Q: What does HISS give for interstitial O near the GeO2/Ge(001) interface (3.8 Å into the Ge from interface 1, bonded to 2 Ge at charge 0) (remark: one site in one model; shallow levels aren't counted)?
A: The stable charge across the gap of Ge is 0.00 e.